Calculated properties

barium nickel plutonium oxide Ba2NiPuO6 (space group Fm-3m) by HSE06 hybrid DFT -> calculated least direct gap 2.54 eV
rubidium lithium plutonium bromide RbLiPu2Br8 (space group P2/m) by HSE06 hybrid DFT -> calculated least direct gap 3.06 eV
C9H14AgN3O5 (space group P-1) by HSE06 hybrid DFT -> calculated least direct gap 2.34 eV, calculated band gap with spin-orbit coupling 2.33 eV
lithium chlorite (space group P4_2/ncm) by HSE06 hybrid DFT -> calculated least direct gap 4.39 eV, calculated band gap with spin-orbit coupling 4.38 eV
C6H13N15O5 (space group P-1) by HSE06 hybrid DFT -> calculated least direct gap 3.94 eV, calculated band gap with spin-orbit coupling 3.91 eV
C10H16Br2N2Ni (space group P-1) by HSE06 hybrid DFT -> calculated least direct gap 3.84 eV
palladium scandium oxide Pd2Sc2O7 (space group Fd-3m) by HSE06 hybrid DFT -> calculated least direct gap 3.07 eV, calculated band gap with spin-orbit coupling 3.06 eV
Cs2NaFeF6 (space group Fm-3m) by HSE06 hybrid DFT -> calculated least direct gap 5.31 eV
silver cobalt chromium fluoride AgCoCrF6 (space group P-31c) by r²SCAN+U -> calculated least direct gap 3.21 eV
cadmium manganese telluride Cd3Mn2Te5 (space group I-4m2) by HSE06 hybrid DFT -> calculated least direct gap 2.27 eV, calculated band gap with spin-orbit coupling 2.07 eV
Zn3Fe3As4O16 (space group P2_1/c) by r²SCAN+U -> calculated least direct gap 1.74 eV
C8H9NS (space group P2_1/c) by HSE06 hybrid DFT -> calculated least direct gap 4.09 eV, calculated band gap with spin-orbit coupling 4.07 eV
CmP3O9·3H2O (space group P-6) by HSE06 hybrid DFT -> calculated least direct gap 7.30 eV, calculated band gap with spin-orbit coupling 6.01 eV
zinc orthostannate (space group Cmmm) by HSE06 hybrid DFT -> calculated least direct gap 2.59 eV, calculated band gap with spin-orbit coupling 2.49 eV, calculated least direct gap with spin-orbit coupling 2.59 eV
C6H8N2O2S2 (space group P2_1/c) by HSE06 hybrid DFT -> calculated least direct gap 4.02 eV, calculated band gap with spin-orbit coupling 3.96 eV
rubidium iron hydride RbFeH4 (space group C2/m) by HSE06 hybrid DFT -> calculated least direct gap 0.93 eV